Computed values

compound & symmetry & case & theory & result \\
\hline
GeLaNNi & P4/nmm, no. 129 & - & r2SCAN+rVV10 & electronic density of states near the Fermi level (within about 0.4 eV) 0.432 states/eV per atom \\
CuMnTi$_{4}$ & P4/mmm, no. 123 & neutral Ti-on-Cu antisite defect (Ti$_{\mathrm{Cu}}$), 24-atom supercell, elemental reference states & MACE-MPA-0 (machine-learned potential) & ΔE$_{f}$ 0.8 eV \\